1. tetragonal CaF8Na2Th [I-4m2]: r2SCAN CBM effective mass 13.00 m_0
2. monoclinic C15H9NO3 [P2_1]: r2SCAN+rVV10 CBM effective mass 2.20 m_0
3. monoclinic C9H9ClO3 [P2_1]: r2SCAN+rVV10 CBM effective mass 9.90 m_0
4. Ce2N2Te [I4/mmm]: r2SCAN CBM effective mass 13.00 m_0
5. Ti2Rh2BiSb [Pm]: r2SCAN CBM effective mass 0.85 m_0
6. orthorhombic Ca3Mn2N4 [Pnna]: r2SCAN CBM effective mass 11.00 m_0
7. CsAcSnS3 [P21/m]: r2SCAN+rVV10 CBM effective mass 0.56 m_0
8. orthorhombic FeO5Sr2Tl [Cmc2_1]: r2SCAN+U CBM effective mass 0.44 m_0
9. perovskite CrO3Tl: r2SCAN+U CBM effective mass 0.37 m_0
10. triclinic C6H16Cu2N2O12 [P-1]: r2SCAN+rVV10 CBM effective mass 33.00 m_0
11. α-LiNbO6W: r2SCAN CBM effective mass 1.90 m_0
12. trigonal AlCaF6Na [P321]: r2SCAN CBM effective mass 0.58 m_0
13. triclinic AsHO5Sn [P-1]: r2SCAN CBM effective mass 0.43 m_0
14. orthorhombic CsNaSe3Zr [Cmcm]: r2SCAN+rVV10 CBM effective mass 0.61 m_0
15. La2NiGeO6 [C2/m]: r2SCAN+U CBM effective mass 2.40 m_0
16. trigonal Ba2Fe10NiO22Sn2 [P-3m1]: r2SCAN+U CBM effective mass 3.90 m_0
17. Rb3MgCd2Br9 [P-3m1]: r2SCAN+rVV10 CBM effective mass 0.24 m_0
18. rock-salt PbTe [Fm-3m]: HSE06+SOC CBM effective mass 0.05 m_0; vs measured: electron mass 0.21 m_e (halite, density-of-states)
19. orthorhombic GeHgNa2O4 [Pmn2_1]: r2SCAN CBM effective mass 0.36 m_0
20. monoclinic Th(C2O4)2·2H2O [C2/c]: r2SCAN+rVV10 CBM effective mass 13.00 m_0
21. Rb2GdGaSi4O12 [C2/c]: r2SCAN CBM effective mass 0.55 m_0
22. C15H13FO3S [P-1]: r2SCAN+rVV10 CBM effective mass 4.40 m_0
23. monoclinic NbO4Sc [C2/c]: r2SCAN CBM effective mass 1.90 m_0
24. RbSrI2Br [P4/mmm]: r2SCAN+rVV10 CBM effective mass 0.39 m_0
25. monoclinic CoHfKSe3 [P2_1/m]: r2SCAN CBM effective mass 0.64 m_0
26. tetragonal Cd2Cl7InRb2 [I4/mmm]: r2SCAN+rVV10 CBM effective mass 0.49 m_0
27. cubic K2S3Sn2 [I2_13]: r2SCAN+rVV10 CBM effective mass 0.47 m_0
28. monoclinic Br6Ge2V [C2/m]: r2SCAN+U+rVV10 CBM effective mass 0.64 m_0
29. cubic BaNiO6SrW [F-43m]: r2SCAN+U CBM effective mass 2.30 m_0
30. orthorhombic CuNaNpSe3 [Cmcm]: r2SCAN CBM effective mass 5.10 m_0
31. rhombohedral OPPuZn [R-3m]: r2SCAN CBM effective mass 1.30 m_0
32. h-BN [P63/mmc]: r2SCAN+rVV10 CBM effective mass 0.56 m_0